Ru(acac)2(CO)2 adsorbed on Ru(10-15) precovered with 5.9 CO per nm², 1.69 nm² cell, acac: acetylacetonate
functional: rev-vdW-DF2
r_max(Ru–C), adsorbate-internal bonds: 2.24 Å

amorphous In₂O₃, O atom (bonded to 3 In; 3.39 Å from the defect) at interstitial H (charge -1; as H on metal; nearest metals In at 1.7 Å, In at 2.2 Å, In at 2.6 Å, In at 2.8 Å and In at 2.9 Å)
functional: r²SCAN
remark: such values missed their lab check; a learned potential made the glass; usually not the lowest form at this charge
electric quadrupole coupling constant C_Q of the O-17 nucleus: 6.58 MHz
asymmetry parameter η of the electric field gradient tensor: 0.50

amorphous SiO₂ capped with amorphous Hf₀.₅Zr₀.₅O₂, O atom (bonded to 3 Zr at 2.06 to 2.13 Å; 3.1 Å from the defect's centre; 5.5 Å into the amorphous Hf0.5Zr0.5O2 from the interface) at interstitial H (charge -2; spin moment 1 μB; 4.5 Å into the amorphous Hf0.5Zr0.5O2 from the interface) in a stack
functional: HSE
remark: one small model of the interface; includes a wider rearrangement of the stack
q_IAO(O) in the ground state: -0.76 e

LaF₃ (0001), reaction La(tfac)* + F* + Htfac(g) → La(tfac)2* + HF(g) (tfac = trifluoroacetylacetonate) at a top La atom (originally bonded to 9 F), lateral cell area of 1.33 nm²
functional: HSE06-D3(BJ)//r²SCAN+rVV10
remark: not checked against measurements; a state may be metastable
ΔE_rxn for the ligand-uptake step: -0.09 eV

substitutional H at the Al site 4.2 Å below the Al/Ru-terminated RuAl(110) surface, vacancy formation included, H at the side of the vacancy
functional: BEEF-vdW on rescaled rev-vdW-DF2 geometries
remark: the same calculation in rev-vdW-DF2 missed its lab check on pure metals
substitution energy of H for Al, H from gaseous ½ H₂, Al returned to solid Al: 4.06 eV

β-Si₃N₄(0001) with NH₂ and NH coverages of 6.0 and 6.0 nm⁻², band of the antisymmetric deformation of CH3 bonded to C (mixed with the antisymmetric deformation of CH3 bonded to N; 3 modes per cell) at the reacting site before the step N-Hf(NH2)(NEtMe)2* + NH3 → N-Hf(NH2)2(NEtMe)* + HNEtMe (earlier: Hf(NEtMe)4 binds at N-H and loses NEtMe as HNEtMe, then NH3 replaces the grafted group's NEtMe with NH2, releasing HNEtMe), lateral cell size 1.5 nm²
functional: r²SCAN+rVV10
remark: not checked against measurements
IR intensity per cell from the dynamic dipole normal to the surface: 7.5 km/mol

IrSi (Pnma), Os on the Si site (Os_Si), chemical potentials bounded by the elemental phases or spontaneous vacancy formation, competing compounds not considered
functional: r²SCAN
remark: not checked against measurements
heat of solution of bulk osmium at the Ir-rich limit: 2.46 eV
heat of solution of bulk osmium at the Si-rich limit: 3.92 eV

amorphous Al2O3 with 7.2 OH per nm², C atom (bonded to 3 H and C; one of 4 alike) of intact adsorbed SiH2(NEt2)2, coverage 0.45 per nm²
functional: PBEsol ΔSCF on r²SCAN+rVV10 geometries
remark: not checked against measurements; one small patch, and a learned potential made the glass; the surface is metastable, as it has a lower form
ΔBE(C 1s) relative to the C bonded to 3 H and C in gaseous bis(diethylamino)silane: -0.10 eV

amorphous Ta2O5 with 4.7 OH per nm², C atom (in C6H16HfN2; bonded to 2 H, N and C; one of 2 alike) of the adsorbed product of the step O-H* + O-Hf(NEtMe)3* → (O)2Hf(NEtMe)2* + HNEtMe (earlier: Hf(NEtMe)4 binds at O-H and loses NEtMe as HNEtMe), coverage 0.79 per nm²
functional: r²SCAN+rVV10
remark: one small patch, and a learned potential made the glass; the surface is metastable, as it has a lower form; the product may have lower forms
r(C-H): 1.10 Å
r(C-N): 1.45 Å
C–C bond length: 1.52 Å
perpendicular height above the outermost heavy atom of the adsorbate-free substrate: 1.6 Å

near-interface H interstitial in Al₂O₃/Ge(001), 4.6 Å into the amorphous Al2O3 from interface 1, the upper (001) face of Ge against Al2O3, bonded to 1 O at charge +1, bonded to 2 Al at charge -1
functional: r²SCAN
remark: one site in one model; one charge is only metastable; includes a wider rearrangement of the stack; the same calculation in HSE06 missed its lab check
thermodynamic charge-state transition energy (+1/-1) from the top of the germanium valence band: 1.71 eV

amorphous In-Zn-O with In:Zn = 1:1, Zn atom (bonded to 4 O; 3.51 Å from the defect) at an O vacancy with one H 2.2 Å away (charge -1; as H on metal; the missing O was bonded to 2 In and 1 Zn; the metals nearest to the vacant site are Zn at 1.7 Å, In at 1.7 Å, In at 1.9 Å, Zn at 3.1 Å and Zn at 3.5 Å)
functional: LAK on r²SCAN geometries
remark: such values missed their lab check; a learned potential made the glass; it may ionize in a larger cell; metals trap two of the electrons, and in HSE06 such forms are almost never as stable as charge +1
zinc-67 quadrupolar coupling C_Q: 21.0 MHz

gaseous Pd(OH)(Me-amd)⁺, doublet, cation of: (N,N'-dimethylacetamidinato)(hydroxo)palladium
functional: PBE0-D3(BJ)//ωB97X-D3(BJ)
Eel(quartet) − Eel(doublet): 0.54 eV

H₂ on the Al/Rh-terminated (110) surface of RhAl at an initial CH₃ coverage of 8.9 nm⁻², simulation cell of 1.01 nm² in the surface plane
functional: r²SCAN+rVV10//rev-vdW-DF2
remark: the same calculation in rev-vdW-DF2 missed its lab check on clean surfaces
surface binding energy of the adsorbate, Eb (negative if bound): -0.05 eV

wurtzite GaN, W interstitial defect (Wᵢ), charge +1, spin 1/2, about Cs symmetry, nucleus: N with 3 Ga at 1.96 to 2.00 Å and 1 W at 2.15 Å, 2.15 Å from the atom with the most spin, mean of 2 alike
functional: r²SCAN on HSE06 geometries
remark: in a test radical the isotropic part was over 25% off the all-electron value
¹⁴N isotropic hyperfine coupling constant: 7.34 MHz
¹⁴N anisotropic hyperfine constant b (A∥ = a + 2b): 3.54 MHz

Ca and Nb co-doped wurtzite GaN (33.3% and 16.7% of cation sites, respectively), zero stress, single Ga₂₄Ca₁₆Nb₈N₄₈ SQS, lowest-energy unconstrained switching path found, 48 f.u. reversed
functional: LDA
remark: not checked against measurements
ferroelectric switching barrier: 43.9 meV per formula unit

α-cristobalite SiO₂(101) surface with 4.9 single silanol groups per nm², band of the Si-O stretch of OH bonded to Si (mixed with the motion of the slab's own bonds; 3 modes per cell) at the reacting site after the step O-H* + SiMe3(NMe2) → O-SiMe3* + HNMe2, lateral cell size 1.6 nm²
functional: r²SCAN+rVV10
remark: not checked against measurements; the product may have lower forms
IR intensity per cell from the dynamic dipole normal to the surface: 52 km/mol

W (Pm-3n), A15-type, [110] tensile loading, transverse and shear stresses relaxed
functional: r²SCAN
interatomic distance for the most elongated W–W neighbor pair under 0% tensile strain: 2.823 Å
interatomic distance for the most elongated W–W neighbor pair under 1% tensile strain: 2.849 Å
interatomic distance for the most elongated W–W neighbor pair under 2.5% tensile strain: 2.887 Å
interatomic distance for the most elongated W–W neighbor pair under 5% tensile strain: 2.951 Å
interatomic distance for the most elongated W–W neighbor pair under 7.5% tensile strain: 3.013 Å
interatomic distance for the most elongated W–W neighbor pair under 10% tensile strain: 3.073 Å

a-InGaZnO (In:Ga:Zn = 1:2:1), Zn atom (bonded to 5 O; to 4 O without the defect; 3.70 Å from the defect) at an O vacancy with one H 3.9 Å away (charge -1; as H on metal; the missing O was bonded to 1 In and 2 Ga; the metals nearest to the vacant site are In at 1.4 Å, Ga at 1.7 Å, Zn at 2.2 Å, Ga at 2.8 Å and Zn at 3.6 Å)
functional: r²SCAN
remark: such values missed their lab check; a learned potential made the glass; metals trap two of the electrons, and in HSE06 such forms are almost never as stable as charge +1
zinc-67 quadrupolar coupling C_Q: -24.0 MHz
asymmetry parameter η of the electric field gradient tensor: 0.29

near-interface indium vacancy in the Al₂O₃/As-terminated In₀.₅Ga₀.₅As(001) stack, 5.4 Å into the In0.5Ga0.5As from interface 2, the lower As-terminated (001) face of In0.5Ga0.5As against Al2O3, at a site bonded to 4 As, Fermi level at the VBM of In0.5Ga0.5As, against tetragonal In
functional: HISS
remark: one site in one model; a hybrid's energy for a metal is a doubtful reference; not checked against measurements
defect formation energy E_f for q = 0: 3.40 eV
defect formation energy E_f for q = -1: 3.64 eV
defect formation energy E_f for q = -2: 4.91 eV
defect formation energy E_f for q = -3: 5.89 eV

m-O₂Zr, C on the O site complexed with Cl on the O site (C_O–Cl_O), lowest formation energy configuration for each q
functional: DD-r²SCAN
remark: not checked against measurements
relaxation volume at charge -2, Fermi level at the top of the valence band: 12.5 Å³
relaxation volume in charge state -2 with the Fermi level at the conduction band minimum: 11.9 Å³

ordered Hf₀.₅Zr₀.₅O₂ (Pc), N on the O site complexed with Y on the Hf site (N_O–Y_Hf), polar orthorhombic phase, Hf and Zr in alternate (001) planes, charge +3, spin 1/2, on the O site with 2 Hf and 1 Zr at a mean 2.11 Å, about C1 symmetry, nucleus: O with 2 Zr at 2.13 to 2.25 Å and 2 Hf at 2.13 to 2.34 Å, 2.53 Å from the atom with the most spin
functional: DD-PBE0 on HSE06 geometries
¹⁷O isotropic hyperfine coupling constant: -3.60 MHz
¹⁷O anisotropic HFCC A_aniso (A∥ = A_iso + 2A_aniso): -3.24 MHz
¹⁷O nuclear quadrupole coupling e²Qq/h: -1.38 MHz
integrated spin magnetization in the atom's Voronoi volume: 0.018 electrons

dissociation of adsorbed CH₂CH(CH₂)NC(CH₃)NC(CH₂)CH₂ into adsorbed CH₃CNCH(CH₂)CH₂ and CH₂C(CH₂)N on the Al-terminated NiAl(100) surface
functional: r²SCAN+rVV10//rev-vdW-DF2
remark: the same calculation in rev-vdW-DF2 missed its lab check
Ea from the adsorbed reactant: 1.02 eV

Si(100)-(2×1):NH₂,H (1 NH₂ + 1 H per dimer, all NH₂ on one side of the row), reaction N-H* + Sn(NMe2)4 → N-Sn(NMe2)3* + HNMe2 (first ligand exchange), periodic cell with a 1.18 nm² cross section
functional: transition-state theory on HSE06-D3(BJ)//r²SCAN+rVV10
remark: r2SCAN+rVV10 missed its lab check on barriers
base-10 log of the elementary-step rate constant, in s⁻¹, from the adsorbed initial state at 100 °C: 6.5
base-10 log of the elementary-step rate constant, in s⁻¹, from the adsorbed initial state at 200 °C: 7.7
base-10 log of the elementary-step rate constant, in s⁻¹, from the adsorbed initial state at 300 °C: 8.6
base-10 log of the elementary-step rate constant, in s⁻¹, from the adsorbed initial state at 400 °C: 9.1

gas-phase dissociative ionization e⁻ + GeH(OMe)3 → Ge(OMe)3 + H⁺ + 2 e⁻
functional: CCSD(T)//ωB97X-D3(BJ)
remark: not checked against measurements
thermodynamic threshold energy at 0 K: 17.18 eV

initially clean Ge(100)-p(2×2) (asymmetric dimers) with 0.8 HBr/nm² added, recoil ejection of GeBr from the surface, whole GeBr group kicked along the outward surface normal, 3 Ge–Ge bonds to the surface, group's Ge atom 2.23 Å below the topmost atom, 1.28 nm² cell, 0 K
functional: r²SCAN
remark: this method missed its lab check on differences between elements' cohesive energies
rigid separation energy of neutral GeBr from the surface (no atoms relaxed): 5.02 eV

Pb solute atom in the [001]-tilt Σ5 (310) symmetric grain boundary of bcc Mo, 0.78 nm² per solute atom
functional: r²SCAN
remark: not checked against measurements
solute segregation energy at the fracture surface, lowest-energy site of both surfaces, relative to a substitutional site in bulk Mo (negative means attraction to the surface): -4.13 eV

aqueous cleavage of the Si-Ge bond of SiH2-Ge on an edge of a ten-atom cage cut from silicon and capped with H, as on a (100) face, with Si elsewhere (a cluster model of SiGe) by HF, 3 additional explicit H₂O, etchant at 1 mol L⁻¹, alternative pathway (associative) rather than the lowest found
functional: PBE0-D3(BJ)/SMD//B3LYP-D4
remark: this method missed its lab check; ωB97M-V's barriers for Ge and SiGe are far above those from measured etch rates
Gibbs free energy barrier at 25 °C (largest rise from the reactants or any preceding minimum): 102.4 kJ mol⁻¹

a single Ti adatom on monolayer MoS2 under 3% of biaxial tension
functional: rev-vdW-DF2
remark: the same calculation in r2SCAN+rVV10 missed its lab check on metal adatoms; functionals disagree on its spin
adsorption energy referenced to the isolated gas-phase atom (negative if bound): -3.174 eV

Al₂MgO₄ spinel, Zr on the Al site (Zr_Al)
functional: r²SCAN with HSE06 band edges
remark: less sure for a partly filled d or f shell; the host's gap may be too narrow; this method missed its lab check
ε(0/+) − Ev: 5.80 eV
Ec − ε(0/+): 1.38 eV
ε(-/0) − Ev: 6.68 eV
Ec − ε(-/0): 0.50 eV

gaseous Al2(C9H14N2)2(Me)2 (C9H14N2 has SMILES CC(C)(C)[N-]Cc1ccc[n-]1), from the C2/c crystal, 4 f.u. per primitive cell
functional: rev-vdW-DF2
total dipole moment μ_tot: 5.61 D
Al-N bond length (avg.): 1.944 Å
Al-C bond length (avg.): 1.968 Å

3C-SiC (F-43m), C on Si's site next to P on Si's site, 3C polytype, charge +1, Cs symmetry, local vibrational mode: the 4th highest of 6, mostly of atoms other than the defect's C and P, in a phonon gap
functional: r²SCAN
remark: its lab check passed, but had no case like this
¹²C→¹³C isotope shift of the harmonic frequency for one C atom 1.84 Å from the defect's P: -12.6 cm^-1

A-La₂O₃, Hf on the La site complexed with the La vacancy (Hf_La–V_La), charge +1, spin 1/2, about C1 symmetry, nucleus: La with 7 O at 2.28 to 2.80 Å, 4.0 Å from the atom with the most spin
functional: HSE
remark: a lower, rearranged state exists; the isotropic part lacks core polarization
isotropic hyperfine constant a_iso of ¹³⁹La: -3.61 MHz
anisotropic HF constant b of ¹³⁹La (defined by A∥ = a + 2b): 0.91 MHz